{"formula": "gas-phase reaction RuO4 + SiF(OSiH3)3 → RuO3(OSi(OSiH3)3)F", "case": "second reactant: a molecular model of a fluoride; surface modeled: silica", "xc": "ωB97X-D3(BJ)", "remark": "a species has a lower, rearranged form", "internuclear distance R(Si-F) of the ruptured bond in the reaction product [angstrom]": 4.98, "MBO of the broken Si–F bond in the product": 0.00, "length of the newly formed Ru–F bond in the product [angstrom]": 1.91, "Mayer bond order (MBO) of the newly formed Ru–F bond in the product": 0.83, "length of the newly formed Si–O bond in the product [angstrom]": 1.65, "Mayer bond order (MBO) of the newly formed Si–O bond in the product": 1.04}
{"formula": "gaseous SiFCl", "case": "name: chlorofluorosilylene", "xc": "ωB97X-D3(BJ)", "distance between Si and F [angstrom]": 1.607, "distance between Si and Cl [angstrom]": 2.074, "Cl-Si-F bond angle [°]": 100}
{"formula": "gaseous SiF3(OEt)", "case": "name: ethoxytrifluorosilane", "xc": "ωB97X-D3(BJ)", "central atom–ligand distance d(Si–F) [angstrom]": 1.580, "distance between Si and O [angstrom]": 1.600, "smallest F–Si–F bond angle [°]": 107, "largest angle subtended at Si by two F atoms [°]": 109, "minimum F-Si-O angle [°]": 109, "θ_max(F–Si–O) [°]": 112}
{"formula": "the transition state of the gas-phase reaction WF6 + cyclo[OSiH2OSiH2OSiH2OSiH2] → W(OSiH2OSiH2OSiH2OSiH2F)F5", "case": "singlet path; second reactant: a molecular model of a siloxane ring of four Si; surface modeled: silica", "xc": "ωB97X-D3(BJ)", "bond-forming Si···F distance [angstrom]": 1.81, "Mayer bond order of the incipient Si···F bond": 0.60}